Simulation summary

Q: What does optB88-vdW//rev-vdW-DF2 give for the reaction RhCl* + H* → Rh* + HCl* on Rh(211) (remark: the same calculation in rev-vdW-DF2 missed its lab check; freeing the products takes more than this barrier; only an estimate, as no saddle converged; a reactant or product has no intact minimum)?
A: The reaction barrier referenced to the separately adsorbed reactants is 1.82 eV.

Q: What does r²SCAN give for a pair made of a Hf-for-Si substitution and a Mg-for-Si substitution in β-silicon nitride (charge -2, C1 but nearly Cs symmetry, atom: the defect's Mg, with 4 N as neighbours)?
A: The largest eigenvalue of the on-site force-constant matrix (all other atoms held fixed) is 24.5 eV/Å², the second-largest eigenvalue of the single-atom Hessian (all other atoms frozen) is 19.8 eV/Å² and the on-site IFC (softest axis, other atoms fixed) is 13.5 eV/Å².

Q: What does r²SCAN-D4//PBE0-D3(BJ) give for the gas-phase reaction GaEt3(OH2) → GaEt3 + H2O (remark: this method missed its lab check)?
A: The bond dissociation enthalpy, ΔH_298 is 40.6 kJ/mol.

Q: What does CCSD(T)//PBE0-D3(BJ) give for the gas-phase reaction Si(CH3)3(OC(CF3)(CHC(CF3)(O))) → Si(CH3)3(OH) + CF3CCC(CF3)O (remark: the same calculation in ωB97M-V missed its lab check on main-group barriers)?
A: The enthalpy of activation at 298 K for a single step is 309.5 kJ/mol.

Q: What does PBE0-D3(BJ)//ωB97X-D3(BJ) give for the gas-phase dissociative ionization e⁻ + BMe2(OH) → BMe2⁺ + OH + 2 e⁻ (remark: not checked against measurements)?
A: The thermodynamic threshold energy at 0 K is 12.27 eV.

Q: What does one-shot HSE06 on r²SCAN+rVV10 orbitals and geometries give for a polar o-phase (Pca21) ZrO2 (100) film with 6 layers of metal ions and vacuum on both sides (P ∥ c, 1 HF(ads) per face, 26 Å² cell) (remark: not checked against measurements; sensitive to the arrangement of H; the k-mesh can miss a band edge)?
A: The bulk-referenced electron affinity (average of the two surfaces) is 3.13 eV.

Task: estimate the optB88-vdW//rev-vdW-DF2 result for CH3N on the (111) surface of iridium (remark: the same calculation in rev-vdW-DF2 missed its lab check).
Answer: formation energy taking CH4(g), NH3(g) and H2(g) as reference states 0.34 eV

Task: estimate the r²SCAN result for a threefold-coordinated N with a dangling bond (bonded to three Ga) near the Al2SiO5/GaN(0001) interface (1.1 Å into the GaN from interface 2, the N face, (000-1), of GaN against Al2SiO5, total charge 0, reaction: N• + H2 → N-H + H) (remark: one path at one site in one model; the start was held apart, and is no minimum; the released atom ends up bonded, not free; not checked against measurements).
Answer: energy of the initial state with respect to the neutral dangling bond plus free H2 0.68 eV